DFT results

Calculations on V$_{W}^{×}$ in CsCl-type TaW (in the tungsten-rich limit, using a cell of 32 atoms) with PBE yield a defect formation enthalpy ΔH$_{f}$ of 3.07 eV.
With SevenNet-l3i5 (machine-learned potential), we obtain for a neutral Ge vacancy (site 4 of 7) in PbGe7 (P3m1) (32-atom cell, Ge-rich) a defect formation enthalpy ΔH$_{f}$ of -0.04 eV.
Calculations on Si$_{Ti}^{×}$ in orthorhombic TiSi (Cmmm) (in the titanium-rich limit, using a cell of 32 atoms) with BLYP (remark: doubtful: it includes the strain energy of another functional's geometry) yield a defect formation enthalpy ΔH$_{f}$ of 2.30 eV.
With PBEsol, we obtain for V$_{Fe}^{×}$ in marcasite FeS$_{2}$ (in the iron-rich limit, using a cell of 24 atoms) a defect formation enthalpy ΔH$_{f}$ of 3.35 eV.
With PET-MAD-S 1.6 (machine-learned potential), we obtain for V$_{Ta}^{×}$ in a sheet of TaMoS$_{4}$ (36 atoms per supercell, pure elements as reference) a defect formation enthalpy ΔH$_{f}$ of 7.09 eV.
With PBE+D3(BJ), we obtain for Ga$_{i}^{×}$ in zincblende GaAs (F$\bar{4}$3m) (in the arsenic-rich limit, using a cell of 54 atoms) (remark: doubtful: it includes the strain energy of another functional's geometry) a defect formation enthalpy ΔH$_{f}$ of 2.91 eV.
Calculations on a neutral Pt vacancy in RhPt (R-3m) (32-atom cell, Rh-rich) with PBEsol yield a defect formation enthalpy ΔH$_{f}$ of 1.47 eV.
With LDA, we obtain for a neutral Sn vacancy in SnGe3SSe3 (Pm) (32-atom cell, from the pure elements) (remark: doubtful: it includes the strain energy of another functional's geometry) a defect formation enthalpy ΔH$_{f}$ of 2.11 eV.
Calculations on V$_{Se}^{×}$ (site 2 of 5) in monoclinic ordered Hg$_{0.8}$Zn$_{0.2}$Se (Cm) (30 atoms per supercell, pure elements as reference) with WC (remark: doubtful: it includes the strain energy of another functional's geometry) yield a defect formation enthalpy ΔH$_{f}$ of 2.29 eV.
With PBE+D3(BJ), we obtain for a neutral Br interstitial in CdCl2-type CdBr2 (R-3m) (36-atom cell, Br-rich) a defect formation enthalpy ΔH$_{f}$ of 1.50 eV.
Calculations on V$_{Ga}^{×}$ (site 1 of 2) in monoclinic ordered Ga$_{0.4}$Al$_{0.6}$P (Cm) (30 atoms per supercell, pure elements as reference) with r²SCAN yield a defect formation enthalpy ΔH$_{f}$ of 4.91 eV.
With PBE, we obtain for a neutral Os vacancy in LaOs4As12 (Im-3) (34-atom cell, from the pure elements) a defect formation enthalpy ΔH$_{f}$ of 2.40 eV.